First-principles data

MoReS₂Te₂ (Imm2, #44), (001) biaxial strain, ε = +0.8% | PBEsol | electronic density of states near the Fermi level (within about 0.4 eV) 0.431 states/eV per atom | energy relative to the unstrained structure 0.818 meV per atom | average of the two in-plane principal stresses (tension taken as positive) 0.689 GPa
CaC₄O₄ (I4₁/amd, #141), +1.6% [100] uniaxial strain | HSE06 | theoretical bandgap 5.5 eV
MgZn₅S₆ (C222, #21), -2% [001] uniaxial strain | AM05 | electron effective mass 0.18 m_e
TiIr (P4/mmm), -2.4% uniaxial strain along [001], other dimensions held | TPSS | electronic density of states near the Fermi level (within about 0.2 eV) 0.977 states/eV per atom | average band velocity magnitude at EF 4.254 10⁵ m/s | uniaxial stress (tension positive) -8.789 GPa
AgYF₄ (P4/mmm, #123) | PET-MAD-S 1.6+D3(BJ) (machine-learned potential) | K0 90 GPa
Cu₂HgAl₂S₅ (Cc, #9) | r2SCAN | directionally averaged hole effective mass (harmonic mean) 0.578 m_e
Fr2TeCl6 (Fm-3m) | LAK | volume per atom 33 Å^3/atom
ordered MgS₀.₂₅Se₀.₅Te₀.₂₅ (C222, #21), C222-ordered | PBEsol | ΔEf -1.2 eV per atom